Simulation summary

When a neutral missing Cd atom (VCd) in pyrite-type CdSe₂ (Pa3̄) is calculated with r2SCAN+rVV10, the ΔM_tot per vacancy is 0.00 μ_B.